amorphous SiO2 with 4.1 OH/nm², band of the Si-O stretch of OH bonded to Si (mixed with the bend of OH bonded to Si; motion of the slab's own bonds; the higher in wavenumber of 2 such; one mode per cell) at the reacting site after the step O-H* + SiMe3(OEt) → O-SiMe2(OEt)* + CH4, slab model with a cell area of 1.5 nm² | r2SCAN+rVV10 (remark: such values missed their lab check in r2SCAN+rVV10; one small patch, and a learned potential made the glass; the product may have lower forms) | band position (harmonic approximation) 1001 1/cm